{"compound": "MgHgH3F", "space_group": "Amm2", "system": "at a pressure of 8 GPa", "method": "PBE", "V/N [Å³/atom]": 10.7}
{"compound": "K2V2Sb2O7", "space_group": "P-3m1", "method": "PBE+U", "V/N [Å³/atom]": 20.2}